DD-PBE0 on HSE06 geometries gives the (Hf$_{Al}$ + Zr$_{Al}$) complex in wurtzite aluminum nitride (charge +1, spin 1/2, about C1 symmetry, nucleus: Al with 4 N at 1.86 to 1.90 Å, 5.4 Å from the atom with the most spin) (remark: the isotropic part lacks core polarization) a ²⁷Al isotropic hyperfine coupling constant of 16.0 MHz and a b(²⁷Al) = (A$_∥$ − A$_{iso}$)/2 of 0.84 MHz. HSE06 gives the (N$_{O}$ + V$_{Al}$) complex in θ-alumina (charge -3, spin 1/2, on the Al site with 4 O at a mean 1.77 Å and the O site with 3 Al at a mean 1.83 Å, about Cs symmetry, nucleus: Al with 6 O at 1.80 to 2.08 Å, part of the defect, 6.52 Å from the atom with the most spin) (remark: the isotropic part lacks core polarization) a ²⁷Al isotropic hyperfine coupling constant of 0.01 MHz and a b(²⁷Al) = (A$_∥$ − A$_{iso}$)/2 of 0.07 MHz.